[PBE] InO3Sc (No. 194), neutral vacant oxygen site (3-fold site), pure-element reservoirs, 30-atom supercell (remark: doubtful: it includes the strain energy of another functional's geometry): formation energy = 6.17 eV